Q: What does harmonic transition-state theory on optB88-vdW//rev-vdW-DF2 give for the reaction MoCp(CO)2(NO)* → Mo(CO)2(NO)* + (Cp)* on Mo(321) precovered with 1.8 (Cp) per nm² (1.67 nm² cell) (remark: the same calculation in rev-vdW-DF2 missed its lab check on clean surfaces' barriers; the barrier may be far too high, as the path may not begin at the reactant's lowest pose; may be too fast, as any rise to the separated fragments isn't counted)?
A: The log10 of the reaction probability per collision from the gas (300 °C, if the layer doesn't block it) is 0.0.

Q: What does harmonic transition-state theory on r2SCAN+rVV10//rev-vdW-DF2 give for the reaction HCOOH* → HCO* + OH* on Ru(0001) precovered with 1.9 (Cp) per nm² (1.59 nm² cell) (remark: the same calculation in rev-vdW-DF2 missed its lab check on clean surfaces' barriers; any barrier to entering the layer is left out; may be too fast, as any rise to the separated fragments isn't counted; a reactant or product has no intact minimum)?
A: The log10 of the reaction probability per collision from the gas (300 °C, if the layer doesn't block it) is 0.0.